DFT results

Crystal	Space group	Theory	Result	experimental value
rock-salt NbC	Fm-3m	SCAN	density of states within about 0.2 eV of the Fermi level 0.358 states/eV per atom; mean Fermi velocity 8.339 10⁵ m/s	-
Pt	Fm-3m	GGA-PBE	density of states within about 0.2 eV of the Fermi level 1.893 states/eV per atom; mean Fermi velocity 4.151 10⁵ m/s; Drude plasma energy (mean over directions) 8.492 eV; resistivity times mean free path, ρλ (mean over directions) 3.564 10⁻¹⁶ Ω m²	plasma energy 5.15 eV (fcc, optical)